According to r2SCAN, GaAlS3 (P-3m1, No. 164) has a density of 3.09 g cm⁻³, an energy relative to competing phases of 28 meV per atom and a cohesive energy per atom of 4.07 eV/atom.
At the PBEsol level, GaAs: GaAs with 3 As removed, in charge state −1, structure dc7060 shows an energy relative to the starting structure of 0.41 eV.